DFT results

We ran GGA-PBEsol on a neutral Ba interstitial in Ba₂Mg₃AlGe₄ in P-4m2 (supercell of 30 atoms) and found that its density of states N(E) averaged over approximately EF ± 0.4 eV is 0.239 states/eV per atom.
When Ga₄TeSeS₂ in Cm is calculated with PBE0, the median optical transition energy is 6.280 eV.
We ran TM on VCu₂Ni in I-4m2 (remark: doubtful: it includes the strain energy of another functional's geometry) and found that its enthalpy of mixing ΔH_mix from the I4/mmm end members VNi₃ and VCu₃ is 23.59 meV atom⁻¹.
We ran r²SCAN on Cd substituting for Cu in PtNiCuAl3 in P3m1 (1 in 6) and found that its ΔE_sub is 1.77 eV.
When the (100) facet of AgCd₂AlSe₄ in I-42m (t_film = 15.0 Å) is calculated with GGA-PBEsol, the ionisation energy is 5.94 eV.
We ran r²SCAN on a (0001) film of Cr₃N₂ (~7 Å thick, outermost N replaced by P) and found that its work function φ is 5.50 eV.
We ran GGA-PBEsol on Fe₃Pt₆Mn₂Ni in C2/m (remark: not the ground state) and found that its E_form is -0.19 eV per atom.
We ran HSE on Al replacing Si (site 5 of 5) in W₃Si₅C₈ in Cm (substitution level 1/10) and found that its density of states N(E) averaged over approximately EF ± 0.4 eV is 0.119 states/eV per atom.
We ran r²SCAN on the (101) surface of MnFe2Al3 in P4/mmm (5.4 Å film) and found that its net spin moment is 1.36 Bohr magnetons per atom.
When the (100) facet of Sr₃Mg₂Zn₇ in C2/m (t_film = 14.0 Å) is calculated with HSEsol, the work function φ is 3.06 eV.
When the (001) facet of AgS₂ in Pa-3 (t_film = 9.2 Å) is calculated with vdW-DF-cx, the surface formation energy is 0.53 J m⁻².
When the (100) facet of Ga₃NAsSb in Imm2 (t_film = 11.2 Å) is calculated with r2SCAN+SOC (remark: doubtful), the work function φ is 4.60 eV.
When Hf replacing Sc in wolframite-type scandium orthotantalate in P2/c (substitution level 1/4) is calculated with GGA-PBEsol, the ΔE_sub is 1.70 eV.
We ran r²SCAN on In₁₂Se₃S in R-3m and found that its cell volume per atom is 26.4 A^3/atom.
We ran GGA-PBEsol on Ti₃VSi₈ in C2 and found that its density of states N(E) averaged over approximately EF ± 0.4 eV is 0.393 states/eV per atom.
We ran r²SCAN on Sb substituting for Nb (site 2 of 2) in Nb3MnSe6 in P6322 (1 in 12) and found that its density of states N(E) averaged over approximately EF ± 0.4 eV is 0.386 states/eV per atom, its total magnetization of the cell is 17.79 μ_B and its maximum local spin moment is 4.368 μ_B.